At the hybrid DFT (HSE06) level, interstitial hydrogen near the SiO2/Si(111) heterointerface (2.0 Å inside a-SiO2 from interface 2, coordinated by 1 O (q = +1) or 1 H (q = -1)) (remark: one site in one model; shallow levels aren't counted; the defect moves or rebonds away from this site) shows an equilibrium charge state at EF = E_VBM of Si of 1 e and a stable charge q with the Fermi energy at the bottom of the Si conduction band of -1 e.